DFT results

At the PBEsol ΔSCF on r2SCAN+rVV10 geometries level, a surface Mo atom (bonded to H and 10 Mo, and to S of the adsorbate; 0.1 Å above the adsorbate-free surface's top heavy atom) beside reacted HexSH (split into C6H13S (on Mo) and H (on Mo)) on bare Mo(110) slab (adsorption density 0.89 nm⁻²) (remark: its lab check passed, but had no case like this; other products may be lower) shows a core-level Mo 3d5/2 binding energy (from the Fermi level, calibrated to one measured line) of 227.85 eV and a core-level Mo 3d5/2 binding-energy shift (relative to the substrate's own line) of -0.04 eV.